ordered SrPbSi0.75Ge0.25 in No. 6 by MACE-MPA-0 (machine-learned potential) => ΔH_f -0.2 eV atom⁻¹
YNiIn2 in No. 63, (001)-oriented surface, 10.9 Å thin film by PBEsol => DOS within ~0.2 eV of E_F 0.758 states/eV per atom
3R graphite (carbon), S_C, on 1 of 64 sublattice sites by vdW-DF-C09 => computed maximum bandgap in the neighbourhood of the Fermi energy 0.238 eV, computed E_gap (HOMO-LUMO) 0.238 eV [experimental value: C (diamond, Fd-3m): band gap = 5.45 eV (undoped)]
Pd3Cu2 in No. 123 by EAM (force field) => bulk elastic modulus 157 GPa
HfTaSe2Te2 in No. 8, 2D sheet, 2 layers thick by GAM => DOS within ~0.2 eV of E_F 0.480 states/eV per atom
Zr2Mo6S15Cl in P1 by r2SCAN => DOS within ~0.4 eV of E_F 0.237 states/eV per atom
LaCuS2 in No. 156, (11-20)-oriented surface, 6.1 Å thin film by r2SCAN+rVV10 => computed electronic band gap 1.6 eV
Ta3W2Mo in No. 10, (100)-oriented surface, 8.4 Å thin film by vdW-DF3-opt2 => DOS within ~0.2 eV of E_F 0.941 states/eV per atom
Ta2Mo3 in P4/mmm by optB88-vdW => computed electronic band gap 0.0 eV
MgNi2AuN in No. 123, As_N, x_As = 25% by r2SCAN => DOS within ~0.4 eV of E_F 0.503 states/eV per atom
InGaNAs in No. 8, (010)-oriented surface, 5.5 Å thin film by r2SCAN => surface energy 0.5 J/m2
LaZnAl2Si in No. 107, V_La (q = 0), supercell size: 25 atoms, reference: pure elements by BEEF-vdW (remark: doubtful: it includes the strain energy of another functional's geometry) => formation energy E_f 3.2 eV
Hf2InN in R-3m, O substituting for N, 1 in 7 by MACE-MPA-0 (machine-learned potential) => substitution energy E_sub -1.1 eV
Mg2CdTe3 in No. 9, (010)-oriented surface, 6.8 Å thin film by r2SCAN => EA 3.4 eV
CsLiCu2Br4 in I222, (010) surface, 12.5 Å film by PBEsol => ionisation energy 5.4 eV
L12 Pd3Sn, Au_Pd, on 1 of 24 sublattice sites by HSE06 (remark: doubtful: it includes the strain energy of another functional's geometry) => substitution energy E_sub 0.5 eV
ScSb3Se3Te3 in No. 8, Pb_Sb (site 2 of 3), on 1 of 9 sublattice sites by vdW-DF-cx (remark: doubtful) => net spin magnetisation per cell 0.026 Bohr magnetons, max. atomic spin moment m_s 0.002 Bohr magnetons
LaPt2Al3 in P6/mmm, neutral Pt vacancy, 36-atom cell, from the pure elements by PBEsol => formation energy E_f 2.3 eV
ZrTiSn in P4/nmm, (101) surface, 10.6 Å film by HSE12 => computed electronic band gap 0.0 eV
Mg2Ge2Se3Te3 in Cm by PBEsol (remark: doubtful: it relaxed to a cell whose proportions differ from the given one's by over 8%) => ΔH_f -0.4 eV atom⁻¹
SnPt2S2Se4 in No. 156, V_Se (q = 0) (site 4 of 4), 36-site supercell by HSE06+D3(BJ) => computed maximum bandgap in the neighbourhood of the Fermi energy 0.285 eV, computed E_gap (HOMO-LUMO) 0.285 eV
CoNi4Cu3 in No. 1 by MACE-MPA-0 (machine-learned potential) => average volume per atom 11 A^3/atom
Hf2Ta2V3C7 in No. 166, Zr_Hf, x_Zr = 25% by BLYP => DOS within ~0.4 eV of E_F 0.461 states/eV per atom
Ca3Sc2HfAs6 in No. 12, V_As (q = 0) (site 2 of 2), supercell size: 36 atoms, reference: pure elements by PET-MAD-S 1.6 (machine-learned potential) => formation energy E_f 0.8 eV